Calculated properties

Crystal, Symmetry, Case, Theory, Remark, Result
hafnium zirconate (HfZrO₄), Pc, "V_O center, polar orthorhombic, layer-by-layer Hf/Zr ordering on (001), defect charge +1, total spin 1/2, O site (nearest neighbors: 1 Hf + 2 Zr, avg. 2.11 Å), defect point group ≈ C1", PBEsol on HSE06 geometries, -, integrated spin density summed over all Hf sites 0.20 electrons; integrated spin density summed over all O sites 0.37 electrons; integrated spin density summed over all Zr sites 0.43 electrons
gas-phase DI channel e⁻ + SeH(NH₂) → 2e⁻ + Se(NH₂)⁺ + H, -, -, ωB97M-V//ωB97X-D3(BJ), not checked against measurements; spin-contaminated, thermochemical threshold at 0 K 11.31 eV
"polar orthorhombic (Pca21) Hf0.5Zr0.5O2 with Al on 6.25% of the cation sites, Ge on 3.12% of the cation sites and compensating vacancies on 1.56% of the O sites", -, "stress-free, one quasi-random Zr15Hf14Al2GeO63 cell, uniform polarization reversal with oxygen crossing the cation planes, through Pbcm", r2SCAN+rVV10, not checked against measurements, "energy barrier to polarisation reversal, ΔE_b 163.1 meV per formula unit; ΔE(reversed − initial), same dopant site occupancy 14.0 meV per formula unit; spontaneous polarization P_s (half the switched charge along c) 79.3 μC/cm²"
the gas-phase oxidative addition Ir(EtCp) + CH3CH2I → Ir(C2H5)(EtCp)I, -, -, PW6B95-D3(BJ)//ωB97X-D3(BJ), the same calculation in ωB97M-V missed its lab check on transition metals' reaction enthalpies; strong spin-orbit coupling is left out, enthalpy change of the reaction at 298 K -385.8 kJ/mol
gaseous SrS, -, name: strontium monosulfide, ωB97M-V without VV10//ωB97X-D3(BJ), -, magnitude of the dipole moment 11.76 D
"free-standing ZrO₂ slab (parent phase: monoclinic P21/c, orientation: (110), cation layers: 8)", -, "double-sided NH₃ adsorption, 1 per side per 39 Å² cell", LDA on r2SCAN+rVV10 geometries, not checked against measurements, "surface energy γ (mean of both faces, relative to the crystal and free NH3 at 0 K) 0.84 J m⁻²; relative energy (references: bulk monoclinic P21/c and free NH₃, 0 K) 252.4 meV per cation; mean NH₃ uptake energy per molecule, relative to the adsorbate-free film (negative if downhill) -1.741 eV"
gaseous [AlMe2Cl]2, -, name: chlorodimethylaluminium dimer, ωB97M-V without VV10//ωB97X-D3(BJ), not checked against measurements, static electronic polarizability (α_xx + α_yy + α_zz)/3 18.9 Å^3
free pair of neutral palladium and tungsten atoms, -, lowest unrestricted SCF solution located, scalar-relativistic Hartree-Fock, unlike r2SCAN's, N_α − N_β at R = 0.8 Å 6; N_α − N_β at R = 0.9 Å 6; N_α − N_β at R = 1 Å 6; N_α − N_β at R = 1.1 Å 6; N_α − N_β at R = 1.2 Å 6; N_α − N_β at R = 1.3 Å 6
zinc-blende ZnSe, F-43m, Hf on Zn's site, DD-RSH-CAM, "spin-orbit coupling matters here, and is left out; less sure for a partly filled d or f shell", E(2+/+) - E_VBM 2.06 eV; E_CBM - E(2+/+) 1.02 eV; E(+/0) - E_VBM 2.88 eV; E_CBM - E(+/0) 0.20 eV
"OH-terminated SiO₂(101) (α-cristobalite, single silanols, 4.9 OH nm⁻²)", -, "etch step (*O)2Si(OH)2 + H2O(g) + NH3(g) → (*O)Si(OH)3 + *OH + NH3(g) (H2O breaking the Si-O back bond, with NH3 as the proton's relay; once the site has reacted with 1 H2O), in-plane cell area of 1.63 nm²", r2SCAN+rVV10, the saddle covers only a later part of the step; charges from the smooth valence density, Bader effective charge of the reacting Si atom at the reaction's saddle point 3.23 e; Bader effective charge of the reacting N atom at the reaction's saddle point -1.29 e
bare copper(111), -, "inhibitor layer of imidazole (bound by imidazole → C3H3N2* + ½ H2), supercell area of 1.48 nm²", optB88-vdW//r2SCAN+rVV10, r2SCAN+rVV10 missed its lab check on layers' densities and losses, "saturation coverage, until sites run out or further molecules gain over 0.5 eV less than the first 6.1 molecules per nm²"
gas-phase dissociation InHEt → InEt + H, -, -, PBE0-D3(BJ)//ωB97X-D3(BJ), not checked against measurements, bond dissociation energy at 0 K 1.44 eV
amorphous HfO₂ with 6.7 OH per 100 Å² of surface, -, "reaction [C6H5N]H* + Ru(EtCp)2 → [C6H5N]Ru(EtCp)* + EtCpH (Ru(EtCp)2 = bis(ethylcyclopentadienyl)ruthenium) at a full inhibitor layer of aniline (bound by aniline + OH* → C6H6N* + H2O; 4.2 per nm²), less one molecule per cell,, supercell area of 1.19 nm²", HSE06-D3(BJ)//r2SCAN+rVV10, not checked against measurements; one patch of a glass that a learned potential made, "saddle-point energy relative to the isolated reactants 2.26 eV; transition-state energy relative to the adsorbed state 3.13 eV; energy change of reaction from isolated reactants to adsorbed products 1.74 eV; reaction energy including product desorption, relative to the separated reactants 1.94 eV"
the gas-phase reaction MoHF5 → MoF5 + H, -, -, PBE0-D3(BJ), not checked against measurements, enthalpy of bond dissociation at 298 K 113.7 kJ/mol; reaction entropy at a temperature of 298 K and a pressure of 1 bar 127 J/(mol K)
Mo/N-terminated β-Mo₂N(001) with an adsorbed layer of N(CH₃)₂, -, A = 1.08 nm², rev-vdW-DF2, -, φ (coverage 0.9 nm⁻²) 3.82 eV; average net Bader charge on each adsorbate at 0.9 nm^-2 -0.51 e; φ (coverage 1.9 nm⁻²) 3.60 eV; average net Bader charge on each adsorbate at 1.9 nm^-2 -0.51 e; φ (coverage 2.8 nm⁻²) 3.38 eV; average net Bader charge on each adsorbate at 2.8 nm^-2 -0.52 e
free pair of neutral zirconium and tin atoms, -, "lowest-energy electronic solution found, vs. two non-interacting atoms", scalar-relativistic CCSD(T), not checked against measurements, V(r = 1 Å) 235.0 eV; V(r = 1.1 Å) 156.1 eV; V(r = 1.2 Å) 105.4 eV; V(r = 1.3 Å) 71.55 eV; V(r = 1.4 Å) 48.59 eV; V(r = 1.5 Å) 32.67 eV
free pair of neutral lithium and zinc atoms, -, "lowest-energy electronic solution found, vs. two non-interacting atoms", scalar-relativistic LDA, not checked against measurements, V(r = 0.7 Å) 70.80 eV; V(r = 0.8 Å) 43.30 eV; V(r = 0.9 Å) 27.54 eV; V(r = 1 Å) 18.30 eV; V(r = 1.1 Å) 12.63 eV; V(r = 1.2 Å) 8.967 eV
free pair of neutral bromine and iridium atoms, -, "lowest electronic state found, head-on collision, vs. center-of-mass energy", scalar-relativistic r2SCAN, not checked against measurements, r_min at 300 eV 0.930 Å; r_min at 1000 eV 0.689 Å; r_min at 3000 eV 0.508 Å
SiF3CH3 adsorbed on Si-terminated TaSi2(10-12), -, -, RPBE//rev-vdW-DF2, the same calculation in rev-vdW-DF2 missed its lab check, "binding energy to the surface (negative if bound) 0.08 eV; ΔE_form (ref. CH₄(g), SiH₄(g), HF(g), H₂(g)) -3.29 eV"
a-Al₂O₃/a-InGaZnO₄ stack, -, In atom (bonded to 4 O at 2.06 to 2.12 Å; 2.5 Å from the defect's centre; 0.4 Å into the amorphous Al2O3 from the interface) at an O vacancy (charge +2; 2.0 Å into the amorphous Al2O3 from the interface) in a stack, PBEsol ΔSCF on HSE06 geometries, atoms' shifts narrowly missed their lab check; one small model of the interface; includes a wider rearrangement of the stack; the band offset between the layers probably has the wrong sign; not converged with the cell's size, In 3d binding energy shift relative to the average inside the defect-free amorphous InGaZnO₄ 0.67 eV; initial-state part of ΔE_B(In 3d) w.r.t. the mean E_B of interior sites in amorphous InGaZnO₄ with the defect absent 0.51 eV
"chlorinated rutile TiO2(110), with 2.6 terminal Cl and 2.6 bridging Cl per nm²", -, surface Ti atom (bonded to 5 O and Cl; 2.5 Å below the surface's top heavy atom; one of 7 alike), PBEsol ΔSCF on r2SCAN+rVV10 geometries, "its lab check passed, but had no case like this; its calibration, in a metal, may not carry over; less sure for a transition metal in a compound", "Ti 2p3/2 CEBE (vs. vacuum, calibrated to one measured line) 463.65 eV"
bixbyite indium sesquioxide, Ia-3, "Fe_In center, at the In site with 6 O neighbors (average distance 2.18 Å), spin moment 3 μB in the +2 charge state and 4 μB in the +1 charge state, with the +1 charge state in a metastable structure", r2SCAN meta-GGA, the host itself traps this carrier about as well; this method missed its lab check, E(2+/+) - E_VBM 0.38 eV; E_CBM - E(2+/+) 1.29 eV
the reaction Zn(C2H5)2F* → Zn(C2H5)F* + C2H5* on Mo(110), -, -, harmonic transition-state theory on RPBE//rev-vdW-DF2, "only an estimate, as no saddle converged", base-10 logarithm of the per-site reverse rate constant in s⁻¹ at 300 °C and unit coverages 9.4
free pair of neutral oxygen and gallium atoms, -, "lowest electronic state found, head-on collision, vs. center-of-mass energy", scalar-relativistic LDA, not checked against measurements, r_min at 1000 eV 0.393 Å; r_min at 3000 eV 0.2502 Å